Simulation summary

orthorhombic Cr1 Mg3 N4 [Pmn2_1, no. 31]; r2SCAN meta-GGA; elastic stiffness C11 222 GPa; elastic stiffness C12 106 GPa; elastic stiffness C13 97.9 GPa; elastic stiffness C22 226 GPa; elastic stiffness C23 95.2 GPa; elastic stiffness C33 178 GPa
monoclinic Ir1 Ni1 O4 [P2/c, no. 13]; r2SCAN+U; elastic stiffness C46 11.2 GPa
In3AsSe6 [P-1]; r2SCAN+rVV10; elastic stiffness C44 15.8 GPa; elastic stiffness C55 15.1 GPa; elastic stiffness C66 4.7 GPa; elastic stiffness C14 0.0 GPa; elastic stiffness C15 -0.4 GPa; elastic stiffness C16 -2.6 GPa
monoclinic Rh3 Sn4 [C2/m, no. 12]; r2SCAN meta-GGA; elastic stiffness C46 19.2 GPa
monoclinic Ni2 Pd1 Zn8 [C2/m, no. 12]; r2SCAN meta-GGA; elastic stiffness C46 8.4 GPa
SrCaCoF6 [P-31c]; r2SCAN+U; elastic stiffness C11 106 GPa; elastic stiffness C12 59.9 GPa; elastic stiffness C13 54.8 GPa; elastic stiffness C33 63.8 GPa; elastic stiffness C44 37.8 GPa; elastic stiffness C15 7.7 GPa
monoclinic Mn1 Pd6 Sb2 [C2/m, no. 12]; r2SCAN meta-GGA; elastic stiffness C46 3.7 GPa
monoclinic Ba2 Pd1 Sn2 [C2/m, no. 12]; r2SCAN meta-GGA; elastic stiffness C44 14.7 GPa; elastic stiffness C55 8.0 GPa; elastic stiffness C66 13.0 GPa; elastic stiffness C15 0.9 GPa; elastic stiffness C25 1.1 GPa; elastic stiffness C35 -4.6 GPa
orthorhombic manganese tetraboride (MnB4) [Immm, no. 71]; r2SCAN meta-GGA; elastic stiffness C11 553 GPa; elastic stiffness C12 112 GPa; elastic stiffness C13 85.7 GPa; elastic stiffness C22 576 GPa; elastic stiffness C23 49.2 GPa; elastic stiffness C33 1006 GPa
monoclinic scandium carbodiimide (Sc2(CN2)3) [C2/m, no. 12]; r2SCAN meta-GGA; elastic stiffness C11 163 GPa; elastic stiffness C12 78.5 GPa; elastic stiffness C13 86.8 GPa; elastic stiffness C22 153 GPa; elastic stiffness C23 67.7 GPa; elastic stiffness C33 488 GPa
monoclinic La1 Mo1 N2 O1 [P2_1/c, no. 14]; r2SCAN meta-GGA; elastic stiffness C11 317 GPa; elastic stiffness C12 168 GPa; elastic stiffness C13 134 GPa; elastic stiffness C22 365 GPa; elastic stiffness C23 138 GPa; elastic stiffness C33 299 GPa
Ca2Ru5Ga9 [I4/mmm]; r2SCAN meta-GGA; elastic stiffness C11 218 GPa; elastic stiffness C12 106 GPa; elastic stiffness C13 89.1 GPa; elastic stiffness C33 222 GPa; elastic stiffness C44 82.0 GPa; elastic stiffness C66 100 GPa